Simulation summary

Calculations on an N atom (bonded to 3 Ga at 1.94 to 1.98 Å and 1 Al at 1.99 Å; 2.4 Å from the defect's centre; 0.7 Å into the GaN from the interface at the N face (000-1) of GaN) at interstitial H (charge -1; 2.2 Å into the GaN from the interface at the N face (000-1) of GaN) in a stack of (0001) GaN capped with Al$_{2}$O$_{3}$ with PBEsol ΔSCF on HSE06 geometries (remark: atoms' shifts narrowly missed their lab check; one small model of the interface; the glass has partly ordered) yield a N 1s core-level shift (CLS) from the mean binding energy inside the GaN in the absence of the defect of -0.92 eV, a N 1s binding energy shift due to initial-state effects, relative to the line averaged over the GaN interior before the defect is introduced of -0.96 eV and a screening contribution to the N 1s core-level shift, referenced to the average inside the GaN without the defect of 0.04 eV.